Simulation summary

Compound & Symmetry & Method & Calculated band gap [eV] \\
\hline
SiAs2O7 & P6_3/m & DFT-PBE & 2.92 \\